Calculated properties

According to r2SCAN+D3(BJ), the (010) surface of ZnBi (Pbca) (7.9 Å film) has an electron affinity of 4.1 eV.
According to PET-OMat-S (machine-learned potential), Y<sub>3</sub>InGa<sub>2</sub>N<sub>6</sub> (Cm, monoclinic) has a volume of 13 Å³ per atom.